Calculated properties

optB88-vdW//rev-vdW-DF2 gives the reaction RhH(PF3)4* → Rh(PF3)4* + H* on Rh(111) precovered with 7.6 O per nm² (1.57 nm² cell) (remark: the same calculation in rev-vdW-DF2 missed its lab check on clean surfaces' barriers; an adsorbed state may be short-lived; it may split as it lands; the layer has a lower arrangement that the search missed; the search may have missed a lower arrangement of the layer) an E<sub>TS</sub> − E<sub>IS</sub>, with the adsorbed reactant as initial state of 0.90 eV. rev-vdW-DF2 predicts that adsorbed Ir(acac)(CO)<sub>2</sub> → adsorbed Ir(CO)<sub>2</sub> + adsorbed acac on Ir(111) pre-covered by CH<sub>3</sub> at 6.2 nm⁻² (1.61 nm² cell, acac: acetylacetonate) (remark: this method missed its lab check on clean surfaces' barriers; DFT didn't follow the whole path) has an E<sub>TS</sub> − E<sub>IS</sub>, with the adsorbed reactant as initial state of 1.94 eV, a transition-state level on the energy profile, with the gas-phase reactant as zero of 0.24 eV and a transition-state destabilization relative to the clean surface, both energies referenced to the gas (positive = less stable) of 2.06 eV. RPBE//rev-vdW-DF2 predicts that the reaction HCHO* → CH2* + O* on Mo(110) precovered with 2.3 acac per nm² (1.75 nm² cell, acac: acetylacetonate) (remark: the layer has a lower arrangement that the search missed) has an E<sub>TS</sub> − E<sub>IS</sub>, with the adsorbed reactant as initial state of 0.55 eV. rev-vdW-DF2 predicts that the reaction HCl* → Cl* + H* on Ru(0001) precovered with 6.9 Cl per nm² (1.02 nm² cell) (remark: this method missed its lab check on clean surfaces' barriers; an adsorbed state may be short-lived; the saddle is mainly another motion than the bond's breaking) has an E<sub>TS</sub> − E<sub>IS</sub>, with the adsorbed reactant as initial state of 0.25 eV. RPBE//rev-vdW-DF2 gives the reaction Ni(tmeda)Cl2* → Ni(tmeda)Cl* + Cl* on Al/Ni-terminated NiAl(110) precovered with 21.9 Ni per nm² (1.64 nm² cell, tmeda: tetramethylethylenediamine) (remark: may include the slab's own magnetism; the program warned about an electronic state; an adsorbed state may be short-lived; may be bound too weakly, as this method favours another spin; further bonds break past the saddle) an E<sub>TS</sub> − E<sub>IS</sub>, with the adsorbed reactant as initial state of 0.08 eV.